Calculated properties

compound	system	functional	mean Bader charge on Sc atoms [e]	mean Bader charge on Zr atoms [e]	mean Bader charge on O atoms [e]
ZrO2:Sc (Pca2₁, 6.25% cation-site substitution, 1.56% of O sites vacant for charge balance)	on a (001) polar-phase template at 0% epitaxial strain, in its own energetically favored orientation, one Zr30Sc2O63 quasirandom configuration	r2SCAN+rVV10	2.12	2.69	-1.35